Simulation summary

| crystal | theory | VBO (MgCl2 relative to SnSe) [eV] | CBO (MgCl2 relative to SnSe) [eV] |
|---|---|---|---|
| P-3m1 MgCl2(0001) on Pnma SnSe(100), fit 2 | r2SCAN+rVV10 with HSE06 band edges | -4.35 | 1.67 |